Calculated properties

At the HSE06 level, BaNb₂O₆Pb in Fm3̄m (pressurized to 7.5 GPa) shows a minimum optical phonon frequency ω_min at the Γ point (imaginary modes negative) of 39.28 cm^-1.
According to BLYP, Br₂K in C2/m (remark: doubtful) has an average volume per atom of 46 Å³ per atom.
According to PBEsol, ordered Rb₀.₅K₀.₅AsF₄ in C2 has a crystal density of 3.258 g/cm³, an average nearest-neighbor distance ⟨dNN⟩ of 2.004 angstrom, an a-axis length of 12.30 angstrom, a lattice parameter b of 4.623 angstrom, a β angle of the conventional unit cell of 105.3 degrees and an average nearest-neighbor distance around K (CN = 8) of 2.838 angstrom.
According to HISS, Pb₃Si₃Sn₂ in Amm2 has a DOS within ~0.4 eV of EF of 0.072 states/eV per atom.